Crystal; Symmetry; Functional; Remark; Result
ScCo5P3; Pnma; r²SCAN; -; "Co–P nearest-neighbor distance 2.11 angstrom; Sc–P nearest-neighbor distance 2.69 angstrom"
C7H3Cl2NO; P-1; r2SCAN+rVV10 shifted to the HSE06 gap; -; "E_onset (direct absorption, α = 1/μm) 4.17 eV; calculated onset–gap separation (E_onset − E_gap) 0.13 eV; E_onset (direct absorption, α = 10/μm) 4.28 eV; α at 589 nm (direct transitions only) 0.00 per μm; photovoltaic efficiency limit of a 0.5 μm film from direct optical transitions 0.0 %"
Ta6MoCr; I4/mmm; r²SCAN; -; "Cr quadrupolar coupling constant CQ (absolute value) 3.95 MHz; max. NQR freq. (Cr) 1.98 MHz"
MnGa2I2Br6; C2/m; r2SCAN+U+rVV10; -; me* 0.67 m_0
C13H21Cl2Ir; P-1; r2SCAN with spin–orbit coupling; -; "VB spin splitting 0.00 meV; valence-band spin-splitting coefficient α 0.00 eV Å; conduction-band spin splitting 0.00 meV; spin-splitting coefficient αCB 0.00 eV Å"
Na2Ag2ThS4; C2/m; r²SCAN; -; "avg. Bader charge (Na) 0.87 e; avg. Bader charge (Ag) 0.29 e; avg. Bader charge (Th) 2.32 e; avg. Bader charge (S) -1.16 e"
C6H8ClCuN2; C2/c; r2SCAN+rVV10 shifted to the HSE06 gap; -; "refractive index in the long-wavelength limit 1.91; optical permittivity ε_opt 3.67; index of refraction n for 589 nm light 2.11; long-wavelength refractive-index anisotropy 0.419; birefringence at a wavelength of 589 nm 0.716; E_onset (direct absorption, α = 1/μm) 2.56 eV"
SrCuCrS3; Cmcm; r²SCAN; -; bulk modulus 72 GPa
Sc3I7Cl; Cm; r²SCAN; -; "mean-field critical temperature 120 K; Curie-Weiss temperature θCW 120 K; width of the magnon spectrum 124 meV"
Sc2Cr2O7; C2/m; r2SCAN+U; -; bulk modulus 157 GPa
Sc3SiSe; P21/m; r²SCAN; -; net spin moment 0.11 μB/atom
Ba2MoO4; Immm; r2SCAN+U; -; "free-carrier plasma frequency 2.16 eV; root mean square (RMS) electron velocity on the Fermi surface 5.09 ×10⁵ m/s; λ × ρ0 53.8 ×10⁻¹⁶ Ω m²; lowest free-carrier plasma energy 0.18 eV; maximum plasma frequency 3.73 eV; ρλ product along the best axis 18.0 ×10⁻¹⁶ Ω m²"
LuNbO4; P2/c; r²SCAN; -; bulk modulus 166 GPa
Heusler UAu2In; -; r²SCAN; metallic, and in good metals electrons carry most of the heat; "Pugh's ductility index (B/G) 4.30; speed of sound (longitudinal) 3.07 km/s; shear sound velocity 1.29 km/s; Debye sound velocity vD 1.46 km/s; Debye temperature θD 156 K; minimum phonon thermal conductivity 0.40 W/(m K)"
C6H4Br2ClN; P21/c; r2SCAN+rVV10; -; "avg. Bader charge (C) 0.09 e; avg. Bader charge (H) 0.27 e; avg. Bader charge (N) -1.23 e; avg. Bader charge (Br) -0.07 e; avg. Bader charge (Cl) -0.26 e"
YbBi2O4Cl; P4/mmm; r²SCAN; -; "hole effective mass mh* in the (001) plane 7.9 m_0; hole mass parallel to the c-axis 3.6 m_0"